crystal & symmetry & system & theory & remark & result \\
\hline
Si substituting for Co at the Σ9 (221)[1-10] symmetric tilt grain boundary in fluorite CoSi2 & - & one antisite atom per 1.27 nm² & DFT-PBEsol & not checked against measurements & segregation energy at the most stable site, relative to a substitutional site in bulk CoSi$_{2}$ (negative = favorable segregation) -0.31 eV \\
Ti:ZrO$_{2}$ in the antipolar Pbca phase, 6.25 cation% Ti & - & clamped to the polar phase's (111) plane at +2% biaxial strain, in its own lowest orientation, one quasi-random Zr30Ti2O64 cell & r²SCAN+rVV10 & - & effective number of nearest neighbors of Ti 6.0; mean interatomic distance from Ti to its bonded neighbors 2.047 Å; effective number of nearest neighbors of Zr 6.8; mean interatomic distance from Zr to its bonded neighbors 2.162 Å; effective number of nearest neighbors of O 3.4; mean interatomic distance from O to its bonded neighbors 2.151 Å \\
β-Si$_{3}$N$_{4}$ & - & interstitial Ag atom, charge +1, atom: Si with 4 N at 1.70 to 1.77 Å, 2.7 Å from the defect & r²SCAN ΔSCF & such values missed their lab check; the frozen core may make Si's shifts 10 to 20% too large & Si 2p XPS chemical shift relative to the defect-free host 0.64 eV; Si 2p initial-state CLS vs. defect-free bulk 0.68 eV; final-state contribution to the Si 2p core-level shift relative to the perfect crystal -0.04 eV \\
h-BN & - & Rh on the B site & r²SCAN+rVV10 with HSE06 band edges & - & E$_{ZPL}$ (hole capture, initial charge -1) 3.77 eV; lattice relaxation energy for hole capture by the -1 charge state 0.58 eV; average phonon energy for hole capture in charge state -1 97 meV; lower-bound estimate of the Huang–Rhys parameter S for hole trapping in charge state -1 6.0; classical NMP hole-capture barrier (initial charge state -1) 4.34 eV; emission linewidth at 300 K for hole capture by the -1 charge state 0.58 eV \\
Si & Fd$\bar{3}$m, No. 227 & Ga on Si's site at the coherent twin boundary on (111), charge 0, with its carrier, as in a heavily doped crystal, relative to its site in the bulk & HSE06 on r²SCAN geometries (VASP) & not checked against measurements; the cell has little or no gap & E$_{site}$ at d = 1.2 Å from the fault center (hexagonal layer) -0.069 eV; site energy ΔE in a cubic (ABC) stacking environment, 2.0 Å from the central plane of the planar defect -0.047 eV \\
surface decomposition of AlH$_{2}$Br* to AlH$_{2}$* + Br* on the Al termination of Al$_{3}$Ti(110) & - & - & harmonic transition-state theory on optB88-vdW//rev-vdW-DF2 & the same calculation in rev-vdW-DF2 missed its lab check on barriers & lg(k$_{fwd}$/s⁻¹) at 200 °C 10.7; lg(k$_{fwd}$/s⁻¹) at 300 °C 11.1; lg(k$_{fwd}$/s⁻¹) at 400 °C 11.3; log10 of the reverse rate coefficient in s⁻¹ per surface site at 300 °C, for unit coverages of the reacting species 12.4; log10 of the reactive sticking coefficient at 300 °C 0.0 \\
InGaZnO$_{4}$ & P2/m, No. 10 & Zn-on-In antisite defect, Ga and Zn ordered in rows, charge 0, spin 1/2, on the In site with 6 O at a mean 2.19 Å, about C2h symmetry & hybrid DFT (HSE06) & - & sum of Ga atomic spin populations 0.00 electrons; sum of In atomic spin populations -0.01 electrons; sum of O atomic spin populations 0.90 electrons; sum of Zn atomic spin populations 0.12 electrons \\
RhCl(PF₃)₂ + Si₂H₆ → Rh(SiH₃)₂Cl(PF₃)₂ (gas phase, oxidative addition) & - & - & PBE0-D3(BJ)//ωB97X-D3(BJ) & the same calculation in ωB97M-V missed its lab check on transition metals' reaction enthalpies; the bond is only partly broken in the product & 298 K reaction enthalpy -131.2 kJ/mol \\
gas-phase ion-pair formation e⁻ + Co(NH2)(chd) → Co(NH2)⁻ + chd⁺ + e⁻ & - & chd: 1,3-cyclohexadiene & ωB97M-V//ωB97X-D3(BJ) & not checked against measurements; a ground state's spin is unsure & thermodynamic energy threshold E$_{thr}$ at 0 K 8.79 eV \\
polar orthorhombic ZrO$_{2}$ (space group 29) with cation-site Pb at 6.25% and compensating O vacancies on 3.12% of the O sublattice & - & stress-free, one quasi-random Zr30Pb2O62 cell & r²SCAN+rVV10 & not checked against measurements & average high-frequency dielectric constant ε$_{∞}$ 5.17 \\
a-SiO$_{2}$ (4.1 OH/nm²) & - & O atom (in C6H15O3Si; bonded to C and Si; accepting an H bond from O) of the adsorbed product of the step O-H* + Si(OEt)4 → O-Si(OEt)3* + EtOH, coverage 0.69 per nm² & r²SCAN ΔSCF on r²SCAN+rVV10 geometries & not checked against measurements; one small patch, and a learned potential made the glass; the surface is metastable, as it has a lower form; the product may have lower forms & O 1s core-level shift relative to O bonded to C and Si in gas-phase TEOS 0.60 eV; initial-state part of the O 1s shift (relative to O bonded to C and Si in gaseous Si(OEt)4) 1.27 eV; final-state (screening) part of the O 1s shift (relative to O bonded to C and Si in gaseous Si(OEt)4) -0.67 eV \\
decomposition of surface-bound C$_{2}$H$_{2}$ to 2 surface-bound CH fragments on aluminum/cobalt-terminated CoAl(110) & - & - & r²SCAN+rVV10//rev-vdW-DF2 & the same calculation in rev-vdW-DF2 missed its lab check; the slab's lower magnetic state isn't used & E$_{a}$ from the adsorbed reactant 1.71 eV; transition-state energy referenced to the vapour-phase reactant -1.77 eV \\